CaLa3Se4 (Cmmm), I on the Se site (next to 2 Ca and 4 La), 1-in-16 replacement by PET-OMAD-S (machine-learned potential) → substitution energy 1.8 eV